Simulation summary

- α-cristobalite SiO2(101) with 4.9 single silanols per nm², band of the antisymmetric deformation of CH3 bonded to Al (4 modes per cell) at the reacting site after the step O-SiMe3* + AlMe3 → O-AlMe2* + SiMe4 (earlier: SiMe3(NMe2) binds at O-H and loses NMe2 as HNMe2), 1.6 nm² cell: r2SCAN+rVV10 (remark: not checked against measurements; the product may have lower forms) out-of-plane IR intensity per cell 1.9 km/mol
- Si(001)-(2×1):H surface (termination intact outside the sites involved), band of the rock of CH3 bonded to Si (2 modes per cell) at the reacting site after the step SiH3CH3(g) → SiH3* + CH3* (at the two atoms of one dimer (bare Si and bare Ge)), computational cell 2.4 nm² in area: rev-vdW-DF2 (remark: not checked against measurements; the product may have lower forms) out-of-plane IR intensity per cell 0.2 km/mol